Simulation summary

## S diffusion along Si³⁺–O–Si⁴⁺ at the Si(111)/SiO2 interface (model E, across site 45, Si–O–Si bond angle 151°)
r2SCAN (VASP, relaxed, mesh: 1, repeats: 2x1x1) results
E_final − E_initial for the jump: 0.600 eV

## Si hopping along Si⁰-Si²⁺-O at a Si(001)/SiO2 interface, model A (entry 47: Si-Si 2.36 Å, Si-O-Si 147°)
HSE06 (CP2K, on a learned potential's structure, auxiliary basis: admm-tz2p) results
E_final − E_initial for the jump: -1.59 eV

## Al migrating via a 137° Si⁴⁺-O-Si⁴⁺ linkage (across linkage 27) in model B of the amorphous SiO2 network
HSE06 (VASP, on relaxed structures, arrangements: 8, force limit: 0.025, mesh: 1) results
E_final − E_initial for the jump: -0.01 eV

## H jump along the O-Si⁴⁺-O unit at site 12, with Si-O-Si bond angles of 138° and 133°, in model B of the SiO2/Si(001) interface
HSE06 (VASP, on relaxed structures, force limit: 0.028) results
E_final − E_initial for the jump: -0.270 eV

## B migration along the Si⁰-Si³⁺-O path at the Si(110)/SiO2 interface (model E, entry 2, Si-Si bond length 2.30 Å, Si-O-Si angle 121°) in the +1 charge state
r2SCAN (VASP, relaxed, arrangements: 3) results
E_final − E_initial for the jump: 0.400 eV

## O–Si⁴⁺–O migration pathway of C around site 8 at the SiO2/Si(110) interface (model A, Si–O–Si = 129° and 153°, strain ε = +4.0%)
HSE06 (CP2K, on relaxed structures, mesh: 1, relaxer: hse06) results
E_final − E_initial for the jump: -0.250 eV

## Si hopping along CH2(for O)-Si⁴⁺-O at a Si(001)/SiO2 interface, model A (around 19: Si-O-Si 144° and 155°)
r2SCAN (CP2K, relaxed, cutoff ry: 1400, force limit: 0.015, mesh: 1) results
E_final − E_initial for the jump: 0.690 eV

## O→Si⁴⁺→O hopping path of O in a-SiO2 (structure B, site 32, θ(Si–O–Si) = 129°, 137°)
HSE06 (VASP, on a learned potential's structure, mesh: 2) results
E_final − E_initial for the jump: 0.140 eV

## S hop along Si⁴⁺–O–Al_Si in -2.1%-strained a-SiO2 (Al substituted for Si⁴⁺, structure A, site 3, θ(Si–O–Si) = 123°, charge state -1)
HSE06 results
E_final − E_initial for the jump: 0.100 eV

## Si⁰–Si³⁺–O migration step for Ge in structure D of the (110) Si–SiO2 interface (entry 12 with Si–Si = 2.36 Å and Si–O–Si = 127°)
r2SCAN (VASP, relaxed, arrangements: 3) results
E_final − E_initial for the jump: 3.84 eV

## Sb migrating at the Si(001)–SiO2 boundary (path Si⁰→Si³⁺→O, model A, entry #5, r(Si–Si) = 2.33 Å, θ(Si–O–Si) = 131°)
HSE06 results
remark: the structure didn't stay intact
E_final − E_initial for the jump: 1.68 eV

## Si hopping along Si⁰-Ge(for Si³⁺)-CH2(for O) at a Si(110)/SiO2 interface, model G (entry 7: Si-Si 2.42 Å, Si-O-Si 128°) at +4.0% strain
HSE06 (VASP, on a learned potential's structure, mesh: 2, spin orbit: False) results
E_final − E_initial for the jump: -0.160 eV

## P diffusion hop via O-Ge-O, with Ge on the Si⁴⁺ site, in SiO2/Si(001) interface model A (around site 28, ∠Si-O-Si = 148° and 148°)
HSE06 results
E_final − E_initial for the jump: 0.03 eV
Em: 1.62 eV

## As migration along the Si⁰-Si¹⁺-O path at a thick Si(001)/SiO2 interface (model G, entry 22, Si-Si bond length 2.34 Å, Si-O-Si bond angle 137°)
HSE06 results
E_final − E_initial for the jump: 2.24 eV

## Ge jump along Si(0)–C–O with C in place of Si(II) at the SiO2/Si(001) interface (model B, entry 12, d(Si–Si) = 2.34 Å, θ(Si–O–Si) = 138°, strain ε = +4.0%)
HSE06 (VASP, on relaxed structures, arrangements: 3, mesh: 3) results
E_final − E_initial for the jump: -2.94 eV

## Si⁰ → Si²⁺ → O hop of Se in Si(001)/SiO2 interface model B (entry 21, d_Si-Si = 2.35 Å, θ_Si-O-Si = 142°, strain ε = -1.5%)
HSE06 (VASP, on a learned potential's structure, cutoff ev: 600, fock grid: Normal, mesh: 3, spin orbit: False) results
E_final − E_initial for the jump: 2.73 eV